EAM (force field) run on WMo in Cmmm finished: energy relative to the Cmm2 structure = 2.52 meV/atom